Computed values

[PBEsol] CrAu2Ni [I-4m2], -2.4% uniaxial strain along [110]: mean atomic volume = 14.3 A^3/atom